Calculated properties

Task: estimate the r²SCAN result for La3Rh7Ir2 [#166].
Answer: resistivity times mean free path along worst axis 15.4 ×10⁻¹⁶ Ω m²

Q: What does r²SCAN give for Ti2W2C3 [C2/m]?
A: The elastic constant (C46) is -5.3 GPa.

Q: What does r²SCAN give for MgMnPt2 [#123]?
A: The largest spin moment within a sphere is 4.06 μB.

Task: estimate the r²SCAN result for Ta4ZnSi [P4/mcc].
Answer: interband ε2 (0.5 eV) 51, interband ε2 (0.75 eV) 32, interband ε2 (1 eV) 27, interband ε2 (1.25 eV) 25, interband ε2 (1.5 eV) 26 and interband ε2 (2 eV) 23

Q: What does r²SCAN give for Y5Ge2B8 [#127]?
A: The unscreened plasma energy of free electrons is 2.70 eV, the least unscreened plasma energy over polarisations is 2.43 eV, the lowest plasmon is 17.27 eV, the sunlight absorbed by an opaque piece is 53 %, the daylight through a 10 nm film is 32 % and the width of hyperbolic range is 0.00 eV.

Task: estimate the r²SCAN+rVV10 result for Sb(SeH)Se [#62].
Answer: energy above hull 0.0 meV/atom, cohesive energy 2.83 eV/atom, density 5.09 g/cm³ and formation energy with spin-orbit coupling -0.192 eV/atom

Q: What does r²SCAN give for Ca3Cu2Au9 [#71]?
A: The interband ε2 (0.5 eV) is 69, the interband ε2 (0.75 eV) is 68, the interband ε2 (1 eV) is 46, the interband ε2 (1.25 eV) is 29, the interband ε2 (1.5 eV) is 19 and the interband ε2 (2 eV) is 11.

Q: What does r²SCAN shifted to the HSE06 gap give for Er2B2O5Cl2 [Pbam]?
A: The refractive index at long wavelengths is 1.65, the electronic permittivity is 2.72, the refractive index at 589 nm is 1.67, the birefringence at long wavelengths is 0.030, the birefringence at 589 nm is 0.035 and the Abbe number is 52.

Q: What does r²SCAN give for Mg6Ag5Al [#71] (remark: metallic, and in good metals electrons carry most of the heat)?
A: The bulk over shear modulus is 2.30, the longitudinal sound speed is 4.45 km/s, the transverse sound speed is 2.33 km/s, the mean sound speed is 2.61 km/s, the Debye temperature is 296 K and the minimum lattice thermal conductivity is 0.73 W/(m K).

Q: What does r²SCAN give for Na2ScInO4 [#10]?
A: The hole mass (along b) is 0.76 m_e, the hole mass (along a) is 3.7 m_e and the hole mass (normal to the ab plane) is 18 m_e.

Task: estimate the r²SCAN+U result for Sr2AcCoO5 [#140].
Answer: net magnetic moment 0.00 μB/atom

Q: What does r²SCAN give for Sc2RuGe2 [#127]?
A: The interband ε2 (3 eV) is 14 and the interband ε2 (5 eV) is 9.9.